Calculated properties

With r²SCAN, we obtain for a Zn atom (bonded to 4 O; 3.67 Å from the defect) at an O vacancy (charge +2; the missing O was bonded to 1 In and 1 Ga; nearest metals In at 2.4 Å, Ga at 2.5 Å, In at 3.0 Å, Ga at 3.3 Å and Zn at 3.3 Å) in amorphous InGaZnO4 with a low mass density of 4.75 g cm⁻³ (remark: not checked against measurements; a learned potential made the glass; includes a lasting rearrangement of the glass; without the cell's charged background, about 0.2 eV higher per unit of positive charge; with the core hole its sign may differ) an initial-state Zn 1s core-level binding energy shift relative to the Zn average in the defect-free film of -0.09 eV and a Zn 1s binding energy shift without final-state effects, relative to the same atom in the absence of the defect of -0.13 eV.